[r²SCAN on HSE06 geometries] diamond-cubic germanium (space group Fd-3m), platinum at a substitutional site (PtGe), at the measured lattice, charge +1, spin 1/2, about C3v symmetry, nucleus: Ge with 4 Ge at 2.45 to 2.46 Å, 6.21 Å from the atom with the most spin, mean of 3 alike (remark: sensitive to the k-mesh; the isotropic part lacks core polarization): isotropic ⁷³Ge hyperfine constant = -11.1 MHz, ⁷³Ge anisotropic hf coupling A_aniso (A∥ = A_iso + 2A_aniso) = -0.96 MHz